r²SCAN+rVV10 with HSE06 band edges predicts that ZrSiO4(110) on top of Ag2SO4(111) has a valence offset (film less substrate) of -1.04 eV and a conduction offset (film less substrate) of 2.29 eV.
r²SCAN+rVV10 with HSE06 band edges gives P-3m1 ZrTe2(0001) on Fm-3m CaO(100) (remark: this method failed a lab check: a barrier's change between two metals on one substrate) an electron barrier of 4.47 eV and a hole barrier of 0.845 eV.
HSE06+SOC predicts that the interface of GaSb with GaAs0.125Sb0.875, strained to GaSb (001) has an electron barrier from the first layer into the second of -0.163 eV, a hole barrier from the first layer into the second of 0.0119 eV, a computed first layer's gap of 0.589 eV and a computed second layer's gap of 0.438 eV.
r²SCAN+rVV10 with HSE06 band edges predicts that GaP(100) on top of K2HgO2(001) has a valence offset (film less substrate) of 2.52 eV and a conduction offset (film less substrate) of 1.45 eV.
r²SCAN+rVV10 predicts that P-4m2 InGaSb2(100) [zincblende (110)] on P63/mmc MoSe2(0001) has a work of separation of 0.242 J/m², a shortest distance across of 3.39 Å and an interface dipole of -0.104 eV.
HSE06+SOC gives the interface of In0.125Al0.875P0.1875Sb0.8125 with Al0.8125Ga0.1875Sb, strained to Al0.8125Ga0.1875Sb (110) an electron barrier from the first layer into the second of 0.172 eV, a hole barrier from the first layer into the second of -0.120 eV, a computed first layer's gap of 1.39 eV and a computed second layer's gap of 1.44 eV.
HSE06+SOC predicts that the interface of Al0.8125Ga0.1875N with Al0.5Ga0.5N, strained to AlN (10−10) has an electron barrier from the first layer into the second of -0.387 eV, a computed first layer's gap of 5.14 eV and a computed second layer's gap of 4.47 eV.
r²SCAN+rVV10 predicts that a MoP(0001)/Ca2V2O7(001) junction, lattice match 3 has a shortest distance across of 2.01 Å and an interface dipole of -1.28 eV.
r²SCAN+rVV10 gives Fddd Sc2Se3(001) on Fd-3m Si(110) a work of separation of 1.40 J/m², a shortest distance across of 2.38 Å and an interface dipole of -0.789 eV.
r²SCAN+rVV10 predicts that a BaF2(110)/Cu3VS4(110) junction has a work of separation of 0.635 J/m², a shortest distance across of 1.93 Å and an interface dipole of -1.57 eV.
r²SCAN+rVV10 with HSE06 band edges predicts that a Nb3Ge(111)/Cu2CdSiS4(010) Schottky contact (remark: this method failed a lab check: a barrier's change between two metals on one substrate) has an electron barrier of 1.08 eV and a hole barrier of 1.27 eV.
r²SCAN+rVV10 gives a Sm2O2Te(102)/cubic ZnS(100) junction a work of separation of 0.970 J/m², a shortest distance across of 1.96 Å and an interface dipole of -1.29 eV.